With r2SCAN meta-GGA, we obtain for Ti2NbSn in Ama2 a local magnetic moment on Nb of -0.03 μ_B.

With r2SCAN meta-GGA, we obtain for Na₂CdUS₄ in P2/m a local magnetic moment on U of 1.92 μ_B.

With r2SCAN meta-GGA, we obtain for NbNi₁₄Zn in P4/mmm a local magnetic moment on Nb of -0.14 μ_B.

With r2SCAN meta-GGA, we obtain for YSc2Rh in Pnma a local magnetic moment on Y of 0.04 μ_B and a local magnetic moment on Sc of 0.08 μ_B.

With r2SCAN meta-GGA, we obtain for PaTaMn₂H₆ in R3̄m a local magnetic moment on Pa of 0.46 μ_B, a local magnetic moment on Ta of 0.07 μ_B and a local magnetic moment on Mn of -0.36 μ_B.

Calculations on Rb₂NiFeS₄ in Fddd with r²SCAN+rVV10 yield a local magnetic moment on Ni of -1.13 μ_B and a local magnetic moment on Fe of 3.11 μ_B.

Calculations on C30H22Cl2CuN2O12 in P-1 with r²SCAN+rVV10 yield a local magnetic moment on Cu of 0.67 μ_B.

Calculations on cesium manganate in Cc with r²SCAN+U yield a local magnetic moment on Mn of 0.82 μ_B.